Computed values

tetragonal Hf2NbC2N in I4mm, fixed Hf2ZrC2N cell / EV93 / density of states within about 0.2 eV of the Fermi energy: 0.297 states/eV per atom / Drude ħω_p (rms average over x, y and z): 5.644 eV / unscreened plasma energy in the basal plane: 6.308 eV / intraband plasma frequency ωp (E ∥ c): 3.999 eV / mean ρ0 × λ over crystal directions: 11.14 10⁻¹⁶ Ω m² / basal-plane ρλ: 9.364 10⁻¹⁶ Ω m²
tetragonal SrMgAl in P4/nmm / r²SCAN / density of states within about 0.2 eV of the Fermi energy: 0.619 states/eV per atom / Drude ħω_p (rms average over x, y and z): 3.884 eV / unscreened plasma energy in the basal plane: 4.564 eV / intraband plasma frequency ωp (E ∥ c): 1.895 eV / mean ρ0 × λ over crystal directions: 18.59 10⁻¹⁶ Ω m² / basal-plane ρλ: 13.52 10⁻¹⁶ Ω m²
tetragonal FeRh4Ge3 in P4/mmm, fixed FeCo4Ge3 cell / HSEsol / density of states within about 0.2 eV of the Fermi energy: 0.375 states/eV per atom / spin polarisation near the Fermi level: -8.85 % / largest on-site spin moment: 3.317 μB
monoclinic ZrNbSe4 in P2/m / r²SCAN+rVV10 / density of states within about 0.2 eV of the Fermi energy: 0.429 states/eV per atom / G_VRH: 28.04 GPa / polycrystalline Young's modulus (Hill): 67.89 GPa / Poisson's ratio from the Hill-averaged bulk and shear moduli: 0.210
monoclinic LaPd2Sn2 in C2/m / GGA-PBEsol / density of states within about 0.2 eV of the Fermi energy: 0.541 states/eV per atom / Drude ħω_p (rms average over x, y and z): 5.067 eV / mean ρ0 × λ over crystal directions: 12.71 10⁻¹⁶ Ω m²
tetragonal Sn2C in I-4m2 / SOGGA11 / density of states within about 0.2 eV of the Fermi energy: 0.369 states/eV per atom
hexagonal HfSi2 in P6422, fixed TaSi2 cell / HSE / density of states within about 0.2 eV of the Fermi energy: 0.272 states/eV per atom
tetragonal LaIrSb2 in P4/nmm / r²SCAN+SOC / density of states within about 0.2 eV of the Fermi energy: 0.550 states/eV per atom